Calculated properties

vdW-DF-C09 predicts that IrNiCuAg4 [Cm] has a DOS near E_F (about ±0.4 eV) of 0.789 states/eV per atom. PBEsol gives the neutral Zr self-interstitial in HfZr2Pd4As4 [P1, triclinic] (33-atom supercell) a DOS near E_F (about ±0.4 eV) of 0.408 states/eV per atom. HSE06 predicts that a neutral Au antisite on the Ge site (site 1 of 3) in Ca2AuCu3Ge4 [P-4m2, tetragonal] (30-atom supercell) has a DOS near E_F (about ±0.4 eV) of 0.321 states/eV per atom. r²SCAN gives Hf3Pd4 [R-3, rhombohedral] a DOS near E_F (about ±0.4 eV) of 0.574 states/eV per atom. vdW-DF-C09 predicts that a neutral C vacancy in HfWRuC [P-6m2, hexagonal] (32-atom supercell) has a DOS near E_F (about ±0.4 eV) of 0.609 states/eV per atom. HSE12s gives the neutral Ga self-interstitial in Hf10Ga6C [P-31m, trigonal] (34-atom supercell) a DOS near E_F (about ±0.4 eV) of 0.535 states/eV per atom. AM05 gives a neutral Ti-on-Mo antisite in TiMoMn4 [F-43m] (24-atom cell) a DOS near E_F (about ±0.4 eV) of 1.448 states/eV per atom. PBEsol predicts that BaSnOsO6 [C2, monoclinic] has a DOS near E_F (about ±0.4 eV) of 0.664 states/eV per atom. rVV10 predicts that Cl substituting for I in Na2TcI6 [R-3] (1 in 24) has a DOS near E_F (about ±0.4 eV) of 0.841 states/eV per atom. HISS predicts that Ga2Al3N4P [R3m, rhombohedral] has a DOS near E_F (about ±0.4 eV) of 0.033 states/eV per atom. HISS gives a neutral Al antisite on the Ti site in TiW2Mo4Al [R-3m, rhombohedral] (32-atom supercell) a DOS near E_F (about ±0.4 eV) of 0.671 states/eV per atom. r2SCAN+SOC predicts that a neutral Au vacancy in Y2Au2In [P4/mbm, tetragonal] (30-atom supercell) has a DOS near E_F (about ±0.4 eV) of 0.578 states/eV per atom. HSE06 gives a Zr dopant on a La site in La2Rh3AuSb4 [C222, orthorhombic] (substituted fraction x = 1/6) a DOS near E_F (about ±0.4 eV) of 0.311 states/eV per atom. r2SCAN+D3(BJ)-ATM predicts that a Ga dopant on a Si site (next to 1 Ge, 4 Si and 5 W) in WGeSi [P4mm, tetragonal] (substituted fraction x = 1/16) has a DOS near E_F (about ±0.4 eV) of 0.181 states/eV per atom. HSE06 gives a neutral La antisite on the Al site (site 1 of 3) in La2AgCu3Al4 [P-4m2, tetragonal] (30-atom supercell) a DOS near E_F (about ±0.4 eV) of 0.488 states/eV per atom. HSE06 predicts that a neutral H interstitial in BaPtBiO6 [P312] (27-atom cell) has a DOS near E_F (about ±0.4 eV) of 0.429 states/eV per atom.